* adsorbate-free Cu(111), I atom (bonded to 3 Cu of the surface) of reacted HI (split into I (on Cu) and H (on Cu)), surface coverage 1.14 nm⁻²: r2SCAN+rVV10 (remark: other products may be lower) bond length between adsorbate I and surface Cu 2.65 angstrom, height relative to the topmost heavy atom of the surface before adsorption 2.2 angstrom
* a-InGaZnO$_4$ (cooling rate 270 K/ps), H atom (of a hydroxyl; nearest O at 0.971 and 2.07 Å; its O has Zn at 2.08 Å (which has 4 O), In at 2.22 Å (6 O), In at 2.25 Å (6 O)) at interstitial H (charge +1; as a hydroxyl; nearest metals In at 2.7 Å, Zn at 2.8 Å, In at 2.8 Å, In at 3.1 Å and In at 3.1 Å): HSE06 on r2SCAN geometries (remark: such values missed their lab check, which had only other elements; a learned potential made the glass; includes a lasting rearrangement of the glass) nuclear quadrupole coupling constant C_Q of ²H 0.280 MHz, quadrupolar asymmetry parameter η$_Q$ 0.01
* SiC in F-43m, P on Si's site at the intrinsic stacking fault on (111), charge +1: r2SCAN (VASP) phosphorus Bader net charge at the nearest site to the fault plane 2.1 e, closest phosphorus–carbon contact at the position nearest the plane of the fault 1.820 angstrom, off-center displacement of P at the site closest to the fault plane 0.00 angstrom, phosphorus Bader net charge away from the fault (bulk-like site) 2.1 e, distance from P to its nearest C neighbor in the bulk-like region far from the fault 1.820 angstrom, off-center displacement of P far from the fault 0.00 angstrom
* gaseous ZnCl(hmds), name: (bis(trimethylsilyl)amido)chlorozinc: ωB97M-V//ωB97X-D3(BJ) Zn 4s contribution to the orbital occupied by the extra electron at the optimized anion geometry 55 %, Cl 3p contribution to the orbital occupied by the extra electron at the optimized anion geometry 10 %, N 2p contribution to the orbital occupied by the extra electron at the optimized anion geometry 9 %, fraction of the relaxed anion's excess-electron orbital outside the occupied free-atom shells 19 %, r.m.s. radius of the attached electron's orbital in the geometry-optimised anion 2.1 angstrom
* dissociative electron ionisation of an isolated SiCl(NH$_3$) molecule into Si(NH$_3$)⁺, atomic chlorine and 2 outgoing electrons: B2GP-PLYP-D3(BJ)//ωB97X-D3(BJ) (remark: not checked against measurements) thermochemical onset at 0 K 10.61 eV
* the reaction Co(CO)2* → Co(CO)* + CO* on Co/Si-terminated CoSi(100) precovered with 8.5 SiCl per nm², 1.17 nm² cell: optB88-vdW//rev-vdW-DF2 (remark: the same calculation in rev-vdW-DF2 missed its lab check on clean surfaces' barriers; the layer rearranges into a higher form than its reference, and a lower one may exist; the search may have missed a lower arrangement of the layer; only an estimate, as no saddle converged) barrier height from the adsorbed reactant to the transition state 0.11 eV, reverse activation barrier from the separately adsorbed products 1.15 eV
* tetragonal P4mm PbTiO$_3$(001) ferroelectric capacitor with V(001) electrodes under short-circuit boundary conditions, 16 cation planes thick, ending in TiO2 below and PbO above, bcc V strained to fit the film, abrupt single-domain model, polarized toward the top interface, planes counted from the interface that the polarization points away from: r2SCAN+rVV10 (remark: not checked against measurements; the electrode is strained by up to 7.9%) out-of-plane polar cation–anion displacement in cation layer 7 0.36 angstrom, out-of-plane polar cation–anion displacement in cation layer 8 0.51 angstrom, out-of-plane polar cation–anion displacement in cation layer 9 0.36 angstrom, out-of-plane polar cation–anion displacement in cation layer 10 0.51 angstrom, out-of-plane polar cation–anion displacement in cation layer 11 0.36 angstrom, out-of-plane polar cation–anion displacement in cation layer 12 0.50 angstrom
* Ca5Cu2Cd in I4/mcm, r2SCAN structure: r2SCAN + spin-orbit coupling average carrier speed at the Fermi level 4.41 ×10⁵ m/s
* clean TiN(100) surface, reaction MoOCl4 → MoOCl3* + Cl* at a full inhibitor layer of pyridine (bound by pyridine → C5H4N* + ½ H2; 4.5 per nm²), 1.78 nm² slab cell, gas phase at 10 Pa: transition-state theory on rev-vdW-DF2//r2SCAN+rVV10 (remark: not checked against measurements; a product has no bond to the surface, and might desorb; each molecule is taken to wait as the bound ion; its electronic state is in doubt; the adsorbed precursor is ionized, so this holds only at about one per cell; the product can fall back, so it assumes a further step that takes 1 s; with estimated vibrations) log10 of the net turnover frequency in s⁻¹ at 250 °C, neglecting competing reactions -4.3, log10 of the net turnover frequency in s⁻¹ at 400 °C, neglecting competing reactions -3.7, log10 of the net turnover frequency in s⁻¹ at 550 °C, neglecting competing reactions -3.5
* the aqueous cleavage of the Si-Si bond of Si(OSiH3)(SiH3)2-SiH3 (a cluster model of silicon under its native oxide) by F⁻, 3 further explicit waters, etchant at 1 mol/L, associative path: PBE0-D3(BJ)/SMD//B3LYP-D4 (remark: this method missed its lab check) Gibbs free energy barrier at 25 °C (largest rise from the reactants or any preceding minimum) 101.7 kJ/mol, per-bond log10 TST rate (rate in s⁻¹) for 1 M etchant at T = 25 °C -5.0
* SiCl4 adsorbed on hydroxylated β-Ga2O3(010), with 5.8 terminal OH and 5.8 bridging OH per nm², coverage 0.73 per nm², intact: r2SCAN+rVV10 (remark: at best metastable, as a reacted form is lower in r2SCAN+rVV10; a bond of the surface opens) slab deformation energy 3.82 eV, deformation energy of the adsorbate 5.42 eV, interaction energy of the strained adsorbate and surface in the distortion/interaction analysis -10.44 eV, change in nonlocal dispersion energy on adsorption -0.66 eV, adsorption-induced change in zero-point energy 0.04 eV, highest harmonic vibrational frequency of the adsorbate 708 cm⁻¹
* bare amorphous Al2O3, Cl atom (in Cl3Hf; bonded to Hf; Cl-Hf 2.30 Å) of reacted HfCl4 (split into Cl3Hf (on Al and O) and Cl (on Al)), coverage 0.90 per nm²: r2SCAN+rVV10 (remark: one small patch, and a learned potential made the glass; other products may be lower) height relative to the topmost heavy atom of the surface before adsorption 3.0 angstrom
* isolated slab with 8 metal-atom layers built from bulk ferroelectric Pca21 ZrO$_2$ in the (011) orientation, polar c axis, 1 O replaced by 2 F apiece on each surface per 38 Å² cell, faces labeled by the as-cut polarization: one-shot HSE06 on r2SCAN+rVV10 orbitals and geometries (remark: not checked against measurements; the film left that phase as it relaxed, and what it became depends on the search; the k-mesh can miss a band edge) surface ionization energy at the positive end of the polarization 8.54 eV, ionization energy of the negative polar surface 8.65 eV, EA (positive polar face) 3.06 eV, electron affinity (EA) on the face with negative polarisation charge 3.16 eV, calculated band gap (counting any surface states) 5.5 eV
* a-InGaZnO (In:Ga:Zn = 1:4:1), O atom (bonded to 3 Ga and 1 Zn at 1.89 to 2.29 Å), defect-free, melt-quenched sample 1: r2SCAN (remark: such values missed their lab check; a learned potential made the glass) NQCC C_Q for ¹⁷O -4.29 MHz, quadrupolar asymmetry parameter η$_Q$ 0.55
* cation-codoped polar orthorhombic HfO$_2$ containing Sc (12.5% of cation sites) and Ta (12.5% of cation sites), zero stress, single Hf$_{24}$Sc$_4$Ta$_4$O$_{64}$ SQS, single domain, axis 1 ∥ long axis, axis 3 ∥ P (fluorite reference): r2SCAN+rVV10 (remark: not checked against measurements) d33 -1.9 pm/V, d31 -3.5 pm/V, d32 -1.9 pm/V, d15 -3.2 pm/V, d24 6.7 pm/V, d$_{33}$,f of a substrate-clamped film along the c axis -3.50 pm/V
* clean molybdenum (110) surface, reaction MoCl5 → MoCl4* + Cl* at a full inhibitor layer of aniline (bound by aniline → C6H6N* + ½ H2; 2.6 per nm²), surface cell area 1.54 nm²: r2SCAN+rVV10 (remark: not checked against measurements; from a constrained structure, not a true saddle; the inhibitors move aside, over an unknown barrier; the top may be a constrained point on the way into the layer) E$_{TS}$ relative to the separated reactants 0.11 eV
* gas-phase reaction TaF4(NEt2) → TaF4 + NEt2: CCSD(T)//PBE0-D3(BJ) (remark: not checked against measurements) bond dissociation enthalpy at 298 K 369.5 kJ/mol
* gaseous GaH3(thf), name: trihydrido(tetrahydrofuran)gallium: CCSD(T)//ωB97X-D3(BJ) (remark: not checked against measurements) first vertical ionization energy 9.94 eV, adiabatic ionization potential 8.72 eV
* a free-standing (110) film of 6 cation layers cut from tetragonal (P42/nmc) HfO2, indexed on a 3.6 × 3.6 × 5.2 Å cell, with 2 H2O taken up on each face per 26 Å² cell: HSE06 on r2SCAN+rVV10 geometries (remark: the same calculation in r2SCAN+rVV10 missed its lab check; it may have no barrier to the lower form; the bare film was held to its symmetry; only metastable) integral adsorption energy per H$_2$O, starting from the uncovered film (negative for exothermic uptake) -1.624 eV
* CH$_2$OH adsorbate on Si-terminated RhSi(011) with the MnP structure (lattice axes b < a < c): optB88-vdW//rev-vdW-DF2 (remark: the same calculation in rev-vdW-DF2 missed its lab check) formation energy w.r.t. CH$_4$(g) + H$_2$O(g) + H$_2$(g) 0.81 eV
* amorphous In-Ga-Zn oxide (In:Ga:Zn = 10:1:1), O atom (neighbours In at 2.06 Å (which has 5 O), In at 2.11 Å (5 O), In at 2.11 Å (6 O); 2.98 Å from the defect) at an O vacancy holding one H (charge +1; as H on metal; the missing O was bonded to 4 In; nearest metals In at 2.1 Å, In at 2.2 Å, In at 2.3 Å, In at 2.6 Å and In at 3.5 Å): r2SCAN (remark: not checked against measurements; a learned potential made the glass; without the cell's charged background, about 0.2 eV higher per unit of positive charge; with the core hole its sign may differ) initial-state oxygen 1s core-electron binding energy minus its mean value in the film without defects 0.02 eV, defect-induced initial-state shift in the O 1s binding energy of the same atom 0.55 eV
* clean (100) face of silicon with p(2×2)-ordered buckled dimers, band of the torsion of CH3 bonded to N (one mode per cell) at the reacting site after the step Hf(NEtMe)4 → Hf(NEtMe)3* + NEtMe*, 1.2 nm² surface cell: r2SCAN+rVV10 (remark: not checked against measurements; this method's intensities are noisy on Si and Ge, and weak ones by twofold or more; the product may have lower forms) surface-normal component of the infrared intensity per cell 0.5 km/mol
* amorphous SiO$_2$ with 4.1 OH/nm², reaction O-H* + Mo(NMe2)4 → O-Mo(NMe2)3* + HNMe2 (Mo(NMe2)4 = tetrakis(dimethylamido)molybdenum) at a full inhibitor layer of (dimethylamino)trimethylsilane (bound by SiMe3(NMe2) + H* → SiC3H9* + C2H7N; 2.8 per nm²), 1.45 nm² slab cell, gas phase at 10 Pa: transition-state theory on rev-vdW-DF2//r2SCAN+rVV10 (remark: not checked against measurements; from a constrained structure, not a true saddle; one patch of a glass that a learned potential made; the slab has a lower form; with estimated vibrations) log10 of the net turnover frequency in s⁻¹ at 150 °C, neglecting competing reactions -33.2, log10 of the net turnover frequency in s⁻¹ at 250 °C, neglecting competing reactions -27.8, log10 of the net turnover frequency in s⁻¹ at 350 °C, neglecting competing reactions -24.1
* wurtzite AlN alloyed with B at 16.7% of the cation sites, biaxially strained (+2%) (0001) film, single Al$_{40}$B$_8$N$_{48}$ SQS, coherent polarization reversal through the layered hexagonal phase: HSE06 on r2SCAN+rVV10 geometries (remark: not checked against measurements) energy barrier to polarisation reversal, ΔE$_b$ 289.4 meV per formula unit